Simulation summary

r2SCAN meta-GGA gives rhombohedral Rb3AuSeS in R3c (on the lattice of K3AuSeS) a mean distance to the nearest neighbour of 2.792 Å and a mean distance from the Rb site to its 6 nearest neighbours of 3.352 Å.
r2SCAN meta-GGA predicts that tetragonal Mo2RuAl in P4mm (on the lattice of Mo2RuCu) has a mean distance to the nearest neighbour of 2.581 Å and a mean distance from the Al site to its 14 nearest neighbours of 2.810 Å.